First-principles data

r2SCAN predicts that the point defect Vac_As^× in Ti5As3 [P6_3/mcm] (Ti-rich limit, 32-atom supercell) has a defect formation enthalpy ΔHf of 1.12 eV.
LDA predicts that the point defect Vac_Sr^× (site 1 of 2) in Ti2TaSr3O9 [P-3m1] (vs. pure elements, 30 atoms/cell) (remark: doubtful: it includes the strain energy of another functional's geometry) has a defect formation enthalpy ΔHf of 4.61 eV.
r²SCAN+rVV10 predicts that the point defect O_i^× in SnNiLuLi [F-43m] (vs. pure elements, 32 atoms/cell) has a defect formation enthalpy ΔHf of -2.28 eV.
PET-OMat-S (machine-learned potential) gives a neutral S vacancy (site 2 of 3) in Pt4S3Te5 [P3m1] (36-atom cell, from the pure elements) (remark: doubtful: it includes the strain energy of another functional's geometry) a defect formation enthalpy ΔHf of 1.07 eV.